DFT results

Crystal & Symmetry & Functional & V/N [Å³ per atom] \\
\hline
Bi$_2$HfSr & R-3m & r2SCAN+rVV10 & 31.4 \\
AuRhSc & P6$_3$/mmc & DFT-r2SCAN & 16.7 \\
Ni$_3$Cs$_2$F$_8$ & C2/m & r2SCAN+U & 17.1 \\
CaMg5Ga2 & Immm & DFT-r2SCAN & 23.0 \\
TiScN$_2$ & P4/mmm & DFT-r2SCAN & 10.3 \\
AgLuS$_2$ & I4$_1$/amd & DFT-r2SCAN & 21.1 \\
ZnAuZr & P6$_3$/mmc & DFT-r2SCAN & 17.5 \\
Ni$_2$SbTe$_3$ & C2/m & DFT-r2SCAN & 22.9 \\
Ag$_3$RhCa$_4$ & R-3m & DFT-r2SCAN & 23.6 \\
SnTi$_2$Y & Cmcm & DFT-r2SCAN & 22.5 \\
CuSr$_2$N & Cmcm & DFT-r2SCAN & 23.1 \\
Tc$_2$Sr$_2$Si$_2$C & C2/m & DFT-r2SCAN & 20.4 \\
AlLaSi & I-4m2 & DFT-r2SCAN & 23.0 \\
Tl3AgMg2F9 & C2/m & DFT-r2SCAN & 14.5 \\
PdVZr$_2$N & P4/mmm & DFT-r2SCAN & 15.7 \\
TaMoRh6 & P-6m2 & DFT-r2SCAN & 14.2 \\
Pt$_2$RhCoLa$_6$ & R3 & DFT-r2SCAN & 29.9 \\
Zn$_{17}$Sc$_2$ & R-3m & DFT-r2SCAN & 14.9 \\
Ra$_2$CsI$_5$ & Immm & r2SCAN+rVV10 & 50.9 \\
UPbK$_2$Se$_4$ & P2/m & r2SCAN+rVV10 & 30.4 \\
RuMgBaP & P4/nmm & r2SCAN+rVV10 & 26.0 \\
Ru$_4$VTa$_3$ & Pmmm & DFT-r2SCAN & 15.3 \\
La2SnSi & P21/m & DFT-r2SCAN & 29.1 \\
AuCu$_2$F$_6$ & P-1 & DFT-r2SCAN & 13.5 \\